InGaZnO4 (amorphous), Zn atom (neighbours O at 2.02, 2.07, 2.10, 2.10, 2.22 and 2.36 Å; nearest metal Ga at 2.86 Å), non-defective cell, melt-quench realization 5 by r2SCAN ΔSCF (remark: not checked against measurements; a learned potential made the glass) -> core-electron binding energy shift ΔCEBE of Zn 2p from the Zn mean in the defect-free film -0.14 eV